Calculated properties

[HSE06 on r2SCAN geometries] low-density non-crystalline InGaZnO4 (mass density 4.75 g/cm³), O atom (bonded to 1 In, 1 Ga and 1 Zn at 1.83 to 2.12 Å), defect-free, melt-quenched sample 8 (remark: such values missed their lab check; a learned potential made the glass): C_Q(¹⁷O) = 5.36 MHz